When the Ru-Ni-Cu-Al compound RuNiCuAl2 (I4mm, #107) (uniaxial strain ∥ [110]: +2.4%) is calculated with PBEsol, the V/N is 12.5 Å³/atom.
When scandium indium selenide (ScIn3Se6) (R3, #146) is calculated with PBEsol, the K0 is 67 GPa.
When V3Mo3Ni2 (R32) is calculated with PBEsol, the V/N is 13.2 Å³/atom.
We ran r2SCAN on the Ta-Nb-Zn compound TaNbZn2 (P4/mmm, #123) (remark: doubtful) and found that its mean Fermi velocity ⟨vF⟩ is 6.218 10⁵ m/s.